Simulation summary

HSE06, on the structure from r2SCAN+rVV10 predicts that RbErMgCl6 [P312] has an ε_∞ (HSE06) of 2.47.